DFT results

With PBEsol, we obtain for Nb4VC2N3 in Cm (-3% biaxial strain in the (001) plane, other dimensions held) an average nearest-neighbour interatomic distance of 2.083 Å, a shortest V–X distance (X in the first shell) of 2.006 Å and a maximum distance from V to its first-shell neighbors of 2.252 Å. Calculations on Sr2IrO4 (distrontium iridium tetroxide) in I4/mmm (using the Sr2HfO4 cell parameters) with PBE yield an average nearest-neighbour interatomic distance of 2.185 Å and a mean distance between the iridium site and the 6 closest atoms of 2.064 Å.